Computed values

Task: estimate the result of a mean-field microkinetic model on rev-vdW-DF2 (worse than guessing on published processes) for thermal ALD of Mo on Mo(111) from MoO2Cl2, then Al(CH3)3 (doses: 10 Pa for 2 s then 100 Pa for 10 s, with 5 s purges) (remark: this model missed its lab check; a real surface may go on oxidising; no growth of Mo, with solid C favoured; that may be false, as this functional puts deposition too far uphill).
Answer: net number of Mo atoms deposited per unit area per cycle at 100 °C 0.00 atoms/nm²